Compound, Space group, System, Functional, Remark, Result
"SrTiO3 (perovskite, 8 f.u. cell, 2 Bi in place of Sr, 2 Sc in place of Ti)", -, "one quasi-random cell, stress-free, space group Cc, pseudocubic axes a ≤ b ≤ c", r2SCAN+rVV10, not checked against measurements, "unit-cell edge length a 3.904 angstrom; cell length b 3.967 angstrom; c-axis length 3.967 angstrom; volume per formula unit 61.43 Å³; mean octahedron–anion–octahedron bond angle 162.7 deg; maximum absolute deviation of the lattice angles α, β, γ from 90° 0.3 deg"
Si–Si bond cleavage by aqueous NH2O⁻ at the (100)-like SiH(OH)-Si edge site of the H-terminated Si10 cage cluster, -, "3 further explicit waters, etchant at 1 mol/L, associative path", ωB97M-V/C-PCM//B3LYP-D4, this method missed its lab check, "Gibbs free energy of association of the separated reactants into the reactant complex at 25 °C -26.9 kJ/mol; Gibbs energy of activation for TS1 measured from the separated reactants (Si-O formation and H transfer, 25 °C) 14.5 kJ/mol; Gibbs free energy of the first intermediate (adduct) relative to the separated reactants at 25 °C -18.7 kJ/mol; free energy of the Si–Si cleavage transition state TS2 at 25 °C relative to the reactants at infinite separation -19.1 kJ/mol; ΔG of the second intermediate vs. separated reactants (bond broken, new group bound to the center, 25 °C) -28.6 kJ/mol; Gibbs free energy of TS3 (H transfer) relative to the separated reactants at 25 °C -7.6 kJ/mol"
reaction Ru(dmpd)2(g) + CH3OH(g) → Ru(s) + 2 Hdmpd(g) + HCHO(g), -, "Hdmpd: 2,4-dimethyl-1,3-pentadiene, dmpd: 2,4-dimethylpentadienyl", RPBE//rev-vdW-DF2, "this method missed its lab check, putting depositions too far uphill", "reaction energy without zero-point or thermal corrections -0.65 eV; free energy of reaction, ΔGr, at 200 °C and a partial pressure of 1 bar for each gas -1.92 eV; free energy of reaction, ΔGr, at 300 °C and a partial pressure of 1 bar for each gas -2.16 eV; free energy of reaction, ΔGr, at 400 °C and a partial pressure of 1 bar for each gas -2.40 eV"
gas-phase reaction SnCl4 + PH3 → Sn(PH2)Cl3 + HCl, -, -, CCSD(T)//ωB97X-D3(BJ), "the same calculation in ωB97M-V missed its lab check on activation energies; its basis overbinds saddles with such heavy atoms, so the barrier is probably too low", activation enthalpy at 298 K relative to the separated reactants on the singlet surface 122.4 kJ/mol
amorphous ternary oxide containing indium and zinc in a mole ratio of 5 to 1, -, "O atom (bonded to 3 In and 1 Zn; 2.25 Å from the defect) at an O vacancy holding two H (charge 0; as two H on metals; the missing O was bonded to 2 In and 1 Zn; nearest metals Zn at 1.9 Å, In at 2.2 Å, In at 2.4 Å, Zn at 3.2 Å and In at 3.4 Å)", LAK on r2SCAN geometries, such values missed their lab check; a learned potential made the glass; the structure isn't a minimum in HSE06, C_Q(¹⁷O) 4.30 MHz
4H-SiC, P63mc, "P on C's site next to vanadium (V, which isn't a vacancy) on Si's site, 4H polytype, charge 0, C3v symmetry, atom: the defect's P, with 3 Si and 1 V as neighbours", HSE06 at r2SCAN's lattice, -, Einstein frequency along the stiffest axis (all other atoms fixed) 460 cm^-1
non-crystalline In2O3, -, "O atom (bonded to 4 In; 2.98 Å from the defect) at an O vacancy (charge +2; the missing O was bonded to 4 In; nearest metals In at 2.3 Å, In at 2.5 Å, In at 2.5 Å, In at 2.7 Å and In at 3.7 Å)", r²SCAN, "not checked against measurements; a learned potential made the glass; without the cell's charged background, about 0.2 eV higher per unit of positive charge; with the core hole its sign may differ", "O 1s binding energy shift without final-state effects, relative to the O average in the defect-free film 0.50 eV; O 1s binding energy shift in the initial-state approximation, relative to the same atom without the defect 0.39 eV"
potassium interstitial in amorphous Ru80P20, -, "relaxed from the largest voids, mean over sites", r²SCAN, not checked against measurements; a learned potential made the glass, solution energy referenced to bulk K 3.66 eV
otherwise clean Ge(001)-(2×1) surface, -, "reaction CH3* → CH2* + H* (decomposition of an adsorbed fragment; the group's H moves to a surface Ge atom that is bonded to its site, and its C atom bonds to a surface Ge atom that is bonded to its site) at neighbouring atoms of two dimers in one row (Ge-CH3 and Ge-H), 2.56 nm² cell", rev-vdW-DF2//r2SCAN+rVV10, r2SCAN+rVV10 missed its lab check on barriers, reaction barrier 1.81 eV; activation energy of the reverse reaction 1.23 eV
arsenic vacancy with 2 added hydrogen atoms near the interface of Al2O3 on Ga-terminated GaAs(001), -, "1.7 Å into the GaAs from interface 1, the upper cation-terminated (001) face of GaAs against Al2O3", r²SCAN, one site in one model; the defect moves or rebonds away from this site; includes a wider rearrangement of the stack; the passivant doesn't stay bonded at the defect; its depth differs with its charge; not checked against measurements, "binding energy of 2 H relative to free atoms (positive = bound), in charge state +3 before and after 4.83 eV; binding energy of 2 H relative to free atoms (positive = bound), in charge state +2 before and after 3.87 eV"
W2C, No. 162, "O trapped at a vacancy of W, O next to 3 W and 1 C", r²SCAN, -, "O LVM energy (lowest of 3 modes, fixed host) 54 meV; energy quantum of the second-highest of the three localised oxygen vibrations with the host held fixed 55 meV; highest O vibrational frequency ħω in the rigid-lattice approximation 78 meV"
layered Ruddlesden-Popper perovskite Sr5Ti4O13, -, "(001) film clamped to the lattice of LaNiO3, space group Ccce", r2SCAN+rVV10, not checked against measurements, O contribution to the valence band maximum 0.96; normalised weight w_Ti at the conduction band edge 0.95
diamond cubic Si, No. 227, "substitutional sulfur impurity adjacent to a substitutional aluminum impurity (S_{Si}–Al_{Si}), net spin 0 μB at charge +1 and 1 μB at charge 0", DD-r2SCAN, -, (+/0) level relative to the valence band maximum 0.81 eV; donor ionization energy (+/0) 0.33 eV
adsorbed N atom on PtSi(011) with Si termination, -, "axes b < a < c, 1.3 N atoms/nm², most stable site", rev-vdW-DF2, "metastable, as a structure with a displaced host atom lies lower", maximal displacement magnitude among host atoms 0.41 angstrom; host strain energy E_strain 0.44 eV
a Si dangling bond (backed by two Ge and one O) near the interface of HfO2/SiO2 on Si0.75Ge0.25(001) strained to Si, -, "0.4 Å into the Si0.75Ge0.25 from interface 4, the lower (001) face of Si0.75Ge0.25 against SiO2, total charge 0, reaction: Si-F → bare Si + F in a nearby bond", r²SCAN, one path at one site in one model; the bonds that change differ from those named; not checked against measurements, activation barrier in the forward direction 2.49 eV; reverse reaction barrier 0.68 eV; ΔE = E_final − E_initial 1.82 eV
"amorphous Si2N2O surface bearing 1.7 NH2 groups, 3.4 OH groups and 3.4 NH groups per square nanometer", -, "etch step (*NH)2(*O)Si(OH) + H2O(g) + H2O(g) → (*NH)2Si(OH)2 + *OH + H2O(g) (H2O breaking the Si-O back bond, with a second H2O as the proton's relay), at the Si that starts bonded to O at 1.62, O at 1.66, N at 1.70 and N at 1.73 Å, whose 1.66 Å bond breaks, 1.18 nm² cell", r2SCAN+rVV10, "not checked against measurements; one patch of a glass that a learned potential made; one site of one small amorphous model; the surface is metastable, as it has a lower form", ΔE_ads of the co-adsorbed reactant pair (negative if favorable) -1.48 eV
V2AlC, No. 194, "N trapped at a vacancy of V, N next to 3 Al and 2 V", RPBE on rescaled r2SCAN geometries, not checked against measurements, "binding energy Eb between the vacancy and the N interstitial (zero-point vibrations omitted, positive if binding is favourable) 0.13 eV; zero-point-corrected vacancy binding energy E_bind of interstitial N (ZPE from r2SCAN, positive when binding is favorable) 0.13 eV"
ordered Hf0.5Zr0.5O2, No. 7, "gold-for-hafnium substitution (Au_{Hf}), polar orthorhombic phase, Hf and Zr in alternate (001) planes, charge 0, spin 1/2, about C1 symmetry, nucleus: Hf with 7 O at 2.05 to 2.25 Å, 4.56 Å from the atom with the most spin", r2SCAN on HSE06 geometries, -, N↑ − N↓ in the atom's Voronoi cell 0.000 electrons
clean GaSb (110) facet, -, "reaction PH2C(CH3)3(g) → PHC(CH3)3* + H* (dissociative adsorption; PHC(CH3)3 goes to the Ga atom and H to the Sb atom) at two bonded surface atoms (bare Ga and bare Sb), 1.58 nm² cell", r2SCAN+rVV10, this method missed its lab check on barriers, "surface reaction barrier from the adsorbed reactant, E_act 1.57 eV; energy of the transition state above the separated reactants 0.38 eV; activation energy of the reverse reaction 0.66 eV"
"hydrogen-terminated Si0.5Ge0.5(100) (2×1 reconstruction, one hydrogen atom at each end of every dimer)", -, "those unreacted Ge-H bonds that were held in place (2 per cell) around the step Si-H* + Hf(NEtMe)4 → Si-Hf(NEtMe)3* + HNEtMe, 1.2 nm² cell", finite-field PBEsol, not checked against measurements; one random arrangement of the alloy; the product may have lower forms; each bond is taken as a local mode, "total IR int. of their str. modes (after step, out-of-plane E-field) 32 km/mol"
reaction cyclo[C(CH3)(NCH3)N(CH3)SiH]* → SiHN(C(CH3)(NCH3))(CH3)* on Ni/Si-terminated NiSi(010) (axes b < a < c), -, -, RPBE//rev-vdW-DF2, not checked against measurements, reaction energy for separately adsorbed reactants and products -0.50 eV
chlorine loss from adsorbed SiH3Cl (SiH3Cl* → SiH3* + Cl*) on the Si-terminated C54-TiSi2(111) slab carrying 4.4 preadsorbed CH3CH(CH3)O/nm², -, 1.36 nm² cell, harmonic transition-state theory on rev-vdW-DF2, "this method missed its lab check on clean surfaces' barriers; the layer has a lower arrangement that the search missed; the saddle has no imaginary mode on a rigid slab; the surface itself rearranges; counts from the reactant's rearranged layer; the top may be too high, as its layer is in a higher form than the reactant's; the search may have missed a lower arrangement of the layer; further bonds break past the saddle", "common logarithm of the reaction probability per surface collision from the gas phase at 300 °C, layer blocking not included -10.2"
Al2O3 on GaN(0001), -, Ga atom (bonded to 4 N at 1.85 to 1.98 Å; 3.1 Å from the defect's centre; 4.2 Å into the GaN from the interface at the N face (000-1) of GaN) at a Ga vacancy (charge -2; spin moment 1 μB; 4.2 Å into the GaN from the interface at the N face (000-1) of GaN) in a stack, HSE, one small model of the interface; the glass has partly ordered, ground-state intrinsic atomic orbital (IAO) charge on the gallium atom 0.85 e
Rh(CH2CHCH2)(CO)2* dissociation to Rh(CO)2* + CH2CHCH2* on CH2CHCH2-precovered Rh(111) (2.0 CH2CHCH2 nm⁻²), -, 1.01 nm² cell, r2SCAN+rVV10//rev-vdW-DF2, "the same calculation in rev-vdW-DF2 missed its lab check on clean surfaces' barriers; the layer rearranges into a higher form than its reference, and a lower one may exist; DFT didn't follow the whole path; the slab's lower magnetic state isn't used", "intrinsic activation energy of the surface step, from the adsorbed reactant 0.98 eV; Ea,app (from the gas-phase reactant) -2.73 eV; coverage-induced shift of the transition-state energy from its clean-surface value, both relative to the gas phase 0.55 eV"
o-HfO2, No. 29, "zirconium-for-hafnium substitution adjacent to a silicon-for-hafnium substitution (Zr_{Hf}–Si_{Hf}), charge -1, spin 1/2, about C1 symmetry, nucleus: Hf with 7 O at 2.11 to 2.25 Å, 3.28 Å from the atom with the most spin", HSE, the electron may be partly the host's own; the isotropic part lacks core polarization, smallest-magnitude principal value of the ¹⁷⁷Hf hyperfine tensor 9.85 MHz; principal component of A(¹⁷⁷Hf) with the second-largest magnitude 10.2 MHz; largest-magnitude principal value of the ¹⁷⁷Hf hyperfine tensor 12.4 MHz
"hydroxylated α-cristobalite SiO2(101) (single silanols, 4.9 OH/nm²)", -, "band of the rock of CH3 bonded to N (the higher in wavenumber of 2 such; one mode per cell) at the reacting site after the step O-HfCl3* + Me2NNH2 → O-HfCl2(NHNMe2)* + HCl (earlier: HfCl4 binds at O-H and loses Cl as HCl), 1.6 nm² cell", r2SCAN+rVV10, not checked against measurements; the product may have lower forms, IR intensity per cell from the dynamic dipole normal to the surface 2.0 km/mol
bare Mo(110), -, "band of the C-H stretch of CH bonded to two C and N (2 modes per cell) at the reacting site after the step SiH3(NiPr2) → SiH3* + NiPr2*, 1.1 nm² cell", GGA-PBEsol, not checked against measurements; the product may have lower forms, IR intensity per cell from the dynamic dipole normal to the surface 67 km/mol
amorphous ternary oxide containing indium and gallium in a mole ratio of 3 to 1, -, "random atom, defect-free", LAK ΔSCF on r2SCAN geometries, not checked against measurements; a learned potential made the glass, "mean In 3d binding energy of 16 sites minus that of all In atoms in the defect-free film 0.02 eV; XPS binding-energy shift of In 3d from the indium average in the defect-free film (lowest value among 16 sites) -0.33 eV; XPS binding-energy shift of In 3d from the indium average in the defect-free film (highest value among 16 sites) 0.36 eV; In 3d ΔBE spread (1σ over 16 sites) 0.23 eV; mean shift in In 3d core-electron binding energy (ΔCEBE) across the 10 sites whose first coordination shell is 5 O, measured from the In average in the defect-free film 0.08 eV; mean shift in In 3d core-electron binding energy (ΔCEBE) across the 6 sites whose first coordination shell is 6 O, measured from the In average in the defect-free film -0.08 eV"
gaseous MnEt(CO)5, -, name: pentacarbonyl(ethyl)manganese, r2SCAN-D4//ωB97X-D3(BJ), not checked against measurements, AEA 0.83 eV; vertical photodetachment energy of the anion 2.19 eV
AlN, No. 186, "ordered alloy with O on 1 of 8 N sites, wurtzite structure, neutral Al8N7O cell of symmetry Cm, in shear on (10-10) along [-12-10], other stresses relaxed", r²SCAN, "the cell distorts with no load, and only one orientation of that was followed", deformation energy (21% strain in shear) 141.8 meV atom⁻¹; deformation energy (22.6% strain in shear) 160.8 meV atom⁻¹; deformation energy (24.5% strain in shear) 183.2 meV atom⁻¹
RuAl (CsCl structure) Σ3 (111)[1-10] STGB containing W substituted for Ru, -, 1.62 solute atoms per nm², GGA-PBEsol, not checked against measurements, "ΔE_seg, most stable site, referenced to the like site in bulk RuAl (negative for binding) -0.80 eV"
zinc-blende GaP, -, "tellurium-for-phosphorus substitution adjacent to an oxygen-for-phosphorus substitution (Te_{P}–O_{P}), charge +1, spin 1/2, about C1 symmetry, nucleus: Ga with 4 P at 2.36 Å, 3.87 Å from the atom with the most spin, the lower in isotropic coupling's size of 2 such", PBEsol on HSE06 geometries, this charge is never the stable one, N↑ − N↓ in the atom's Voronoi cell 0.021 electrons